A La–Y defect pair (La<sub>Hf</sub>–Y<sub>Hf</sub>) in baddeleyite-type HfO<sub>2</sub> (q = -1, S = 1/2, approximately C1 symmetry) was studied in r2SCAN on HSE06 geometries (remark: this charge is never the stable one), where its total spin population on the Hf atoms equals -0.01 electrons, its total spin population on the La atoms equals 0.03 electrons, its total spin population on the O atoms equals 0.99 electrons and its total spin population on the Y atoms equals -0.01 electrons.
Al(CH3) adsorbed on Rh(100) was studied in rev-vdW-DF2, where its total net Bader charge summed over the adsorbate atoms equals 1.25 e, its Δφ on adsorption at 1.16 nm² per adsorbate equals -0.15 eV and its ω<sub>max</sub> of the adsorbate (harmonic) equals 3024 1/cm.